DFT results

compound  space group  functional  remark  formation enthalpy [eV/atom]
HfGeS  P4/nmm  HSE  doubtful: it includes the strain energy of another functional's geometry  -1.17